Calculated properties

crystal  symmetry  system  method  result
Al2CO  I-42d, tetragonal  neutral point defect He_{i}, 32-atom cell  HSE06  calculated maximum gap around the Fermi energy 2.883 eV; calculated electronic gap between occupied and empty levels 2.883 eV
MgCN2  I-42d, tetragonal  point defect B_{C}, 1 in 8  MGGAC  total magnetic moment per cell 1.008 Bohr magnetons; maximum atom-resolved spin moment 0.372 Bohr magnetons
SnTeS4  P2/m, monoclinic  two-dimensional crystal, 4 layers  HSE06+D3  conduction band minimum below the vacuum level 4.92 eV
MgSr3Ba4Si4  Pm, monoclinic  -  r2SCAN  calculated E_gap 0.31 eV
MoWGe2Si2(010) surface  Amm2, orthorhombic  6.9 Å film  PBEsol  E_surf 2.19 J/m^2
Ga2PAs  -  (110) thin film, about 10 Å thick  HISS  conduction band minimum below the vacuum level 4.00 eV
Ag2ZrHf(110) surface  P4mm, tetragonal  12.1 Å film  PBEsol  E_surf 1.72 J/m^2
Pd5PtGeSi2(010) surface  Amm2, orthorhombic  16.7 Å film  PBEsol  E_surf 1.71 J/m^2